DFT results

DFT-r2SCAN run on solute oxygen at the asymmetric (10 -9 -1 7)/(5 -11 6 7) interface between two hcp ruthenium grains misoriented by 22°, minimum-energy arrangement found, solute density 6.75 atoms nm⁻² finished: shortest O-Ru contact = 1.94 Å, average Bader charge of the O solute atoms = -0.95 e, mean volume of the Voronoi polyhedra centred on solute oxygen atoms = 11.4 Å3
DFT-r2SCAN run on regular In-O bonding site near the all-amorphous interface of HfO2 on InGaZn4O7, 0.7 Å into the amorphous InGaZn4O7 from interface 2, total charge 0, reaction: In-O + H2 → In-H + H-O (remark: one path at one site in one model; only H's modes are counted; not checked against measurements) finished: ZPE correction to the forward barrier (H) = -0.025 eV, ΔZPE of the forward barrier for D = -0.018 eV, ΔZPE‡_rev (H) = -0.135 eV, zero-point correction to the reverse barrier with deuterium = -0.096 eV, zero-point vibrational energy (ZPVE) correction to the energy of reaction, with H = 0.110 eV, difference in zero-point energy between products and reactants, with deuterium = 0.078 eV
r2SCAN-D4//ωB97X-D3(BJ) run on cleavage of the GaCl2–GeH3 bond in gas-phase Ga(GeH3)Cl2 (remark: not checked against measurements) finished: BDE at 0 K = 2.71 eV
optB88-vdW//rev-vdW-DF2 run on *CH3CH2CH → *CH3CH2C + *H over Ni(111) (remark: the same calculation in rev-vdW-DF2 missed its lab check; the saddle is mainly another motion than the bond's breaking) finished: energy barrier for the surface reaction from the adsorbed initial state = 0.18 eV
DD-r2SCAN run on Si, oxygen interstitial, most favourable atomic arrangement for each defect charge finished: relaxation volume of the defect with charge 0 = 12.4 Å3, rate of change of formation energy with (001) in-plane biaxial tensile strain at charge 0 = -97 meV/%, minimum ∂E_form/∂ε over orientations, uniaxial tension along [110] with lateral relaxation, charge state 0 = -101 meV/%, dE_f/dε for uniaxial stress ∥ [110] (ε > 0 in tension, q = 0, max. over orientations) = 10 meV/%
scalar-relativistic r2SCAN run on isolated neutral Ni–Sb atom pair, lowest electronic state found, positive when Sb carries the partial positive charge finished: dipole moment at a separation of 0.7 Å = -0.70 D, dipole moment at a separation of 0.8 Å = -1.43 D, dipole moment at a separation of 0.9 Å = -1.14 D, dipole moment at a separation of 1 Å = -1.10 D, dipole moment at a separation of 1.1 Å = -1.21 D, dipole moment at a separation of 1.2 Å = 0.85 D
DFT-HSE06 run on Si dangling-bond defect with one Si–O and two Si–Si back bonds near the interface of the HfO2/nitrided SiO2 bilayer on (001)-oriented Si, in the silicon layer, 0.4 Å away from interface 4 with SiO2, bottom (001) face (remark: one site in one model; this method failed its lab check) finished: ε(+1/0) − E_VBM, Si = 0.24 eV, ε(0/-1) − E_VBM, Si = 1.09 eV
transition-state theory on r2SCAN+rVV10 (no better than guessing on published processes) run on pair of bare Mo(110) and, as its reference, amorphous SiO2 with 4.1 OH/nm², initial uptake of MoOF4 after the inhibitor aniline (100 Pa; a layer with a one-molecule gap in each cell wherever it stays), precursor partial pressure 10 Pa (remark: this method missed its lab check on sticking probabilities; first steps on ideal surfaces, not a film's selectivity; one patch of a glass that a learned potential made; the slab has a lower form; this approach missed its lab check on selectivity; uptake on Mo(110) may be too high) finished: log10 of the Mo(110)/SiO2 uptake rate ratio at 250 °C = 0.0, log10 of the Mo(110)/SiO2 uptake rate ratio at 400 °C = 0.5, log10 of the Mo(110)/SiO2 uptake rate ratio at 550 °C = 1.1
DFT-HSE06 run on N_O in amorphous In-Ga-Zn-O (In:Ga:Zn = 1:1:4), at an O site with original Zn–O bonds of 1.97 and 1.97 Å and In–O bonds of 2.08 and 2.48 Å, EF at the CBM, referenced to ½N2 and ½O2 (remark: a learned potential made the glass; not checked against measurements, and a related check on crystals missed; a single hole may be bound too weakly; one site in one model) finished: charged-state formation energy (q = 0) = 4.76 eV
HSE06 on r2SCAN geometries run on amorphous In-Ga-Zn-O (In:Ga:Zn = 1:3:6), O atom (bonded to 1 In, 1 Ga and 1 Zn; 3.43 Å from the defect) at interstitial H (charge -1; as H on metal; nearest metals Ga at 1.6 Å, In at 2.4 Å, Zn at 2.9 Å, Ga at 2.9 Å and Ga at 3.0 Å) (remark: such values missed their lab check; a learned potential made the glass; usually not the lowest form at this charge) finished: ¹⁷O quadrupole coupling constant (C_Q) = 5.90 MHz
RPBE run on platinum at the coincidence interface joining Cu(111) to bcc Ta(110), one impurity atom per 0.78 nm², near-coincidence match of 14:10 surface cells, in-plane rotation 10.2°, misfit accommodated by straining the tantalum 3.1% and -2.7% (remark: the same calculation in r2SCAN missed its lab check; an idealized interface, with no sites tried inside the Ta; the conductor would break within itself first) finished: ΔW_sep per solute atom (Rice-Wang), solute on the Ta fracture surface, negative for embrittlement = -0.46 eV
HSE06 on r2SCAN geometries run on a-InGaZnO4 (cooling rate 3 K/ps), Ga atom (bonded to 4 O at 1.79 to 1.91 Å), quenched structure 7, no defects (remark: such values missed their lab check; a learned potential made the glass) finished: ⁷¹Ga C_Q = -17.0 MHz
optB88-vdW//rev-vdW-DF2 run on Ti(HI)(NH)I on the N/Ti-terminated (100) surface of TiN (remark: the same calculation in rev-vdW-DF2 missed its lab check) finished: reaction energy to form it from solid titanium and gaseous HI, NH3 and H2 = -3.42 eV
B2GP-PLYP-D3(BJ)//ωB97X-D3(BJ) run on the gas-phase dissociation GeMe2Br → GeMe2 + Br (remark: not checked against measurements; a structure keeps a stray imaginary mode) finished: BDE at 0 K = 2.60 eV
ωB97M-V without VV10//ωB97X-D3(BJ) run on gaseous GaCl2(NH3), name: amminedichlorogallium finished: μ = 5.82 D
a collision-limit estimate on CCSD(T)//PBE0-D3(BJ) run on gas-phase reaction HfCl3(acac) → HfCl2(acac) + Cl, acac: acetylacetonato (remark: not checked against measurements) finished: upper limit of log10 k∞ (k∞ in s⁻¹) at 200 °C = -29.1, upper limit of log10 k∞ (k∞ in s⁻¹) at 300 °C = -21.2, upper limit of log10 k∞ (k∞ in s⁻¹) at 400 °C = -15.6